Computed values

[DFT-r2SCAN] WO3 (tungstia) (space group P2_1/c), selenium substitutional on oxygen, Wyckoff position 4e, coordinated by 2 W at 1.97 Å on average: nearest-neighbor Se-O distance (charge state +6) = 1.78 Å, distance of the Se atom from the lattice site, charge +6 = 2.24 Å, nearest-neighbor Se-O distance (charge state +4) = 1.80 Å, distance of the Se atom from the lattice site, charge +4 = 1.70 Å, nearest-neighbor Se-O distance (charge state +2) = 1.85 Å, distance of the Se atom from the lattice site, charge +2 = 1.09 Å